Calculated properties

When recoil-free γ-ray resonance absorption by gold-197 in PdAuBi6 (R-3, rhombohedral) is calculated with r2SCAN+rVV10, the quadrupole splitting (Au) is 1.14 mm/s, the field gradient Vzz (Au) is 10.8 ×10²¹ V/m² and the field gradient's asymmetry (Au) is 0.00. We ran r2SCAN+SOC on tetragonal Heusler Rh2MnSb and found that its orbital moments (spins along c, Rh) is 0.012 μB, its orbital moments (spins along c, Mn) is 0.028 μB, its orbital moments (spins along a, Rh) is 0.004 μB and its orbital moments (spins along a, Mn) is 0.021 μB. When recoil-free γ-ray resonance absorption by iridium-193 in Ir2Ge5 (C2/c, monoclinic) is calculated with r2SCAN, the quadrupole splitting (Ir) is 3.02 mm/s, the field gradient Vzz (Ir) is 18.5 ×10²¹ V/m² and the field gradient's asymmetry (Ir) is 0.60. We ran r2SCAN with HSE06 band edges on a Sb_Ge center in TiGeO4 (Cmmm, orthorhombic) (remark: further charges may be stable) and found that its transition level below conduction band (+1/0) is 0.13 eV. When Ba3Mg4Au4 (I-43m, cubic) is calculated with r2SCAN, the field gradient Vzz (Au) is -18.3 ×10²¹ V/m², the field gradient's asymmetry (Au) is 0.00, the quadrupole coupling size (Au) is 241 MHz and the highest NQR line (Au) is 121 MHz. When CuInTe2 (I-42d) is calculated with GW (G0W0 from r2SCAN), the theoretical band gap is 0.96 eV. Experiment gives CuInTe2 (I-42d) a band gap of 0.96 eV. We ran r2SCAN on a Vac_Y^0 center in YMgPd (P-62m, hexagonal) (Y-rich) (remark: ends as Mg on Y's site beside a vacancy of Mg) and found that its change of net moment is 0.0 μB. We ran r2SCAN on Sm5DyN6 (C2/m, monoclinic) and found that its energy of formation is -1.77 eV per atom. We ran r2SCAN on MgZn3S4 (Pm) and found that its rms displacement along one axis at 0 K (Mg) is 0.058 Å, its rms displacement along one axis at 0 K (Zn) is 0.048 Å and its rms displacement along one axis at 0 K (S) is 0.050 Å. When ZrAu2Zn (Pmmn, orthorhombic) is calculated with r2SCAN, the quadrupole coupling size (Au) is 30.8 MHz and the highest NQR line (Au) is 15.6 MHz. We ran r2SCAN+U shifted to the HSE06 gap on RbMn3O8 (C2/m, monoclinic) and found that its direct absorption at 589 nm is 16 per μm. When Sc2(SeO3)3 (P63/m) (at 300 K) is calculated with r2SCAN, the frequency below which heat is carried in 100 nm grains (50%) is 44 cm-1 and the frequency below which heat is carried in 100 nm grains (90%) is 208 cm-1.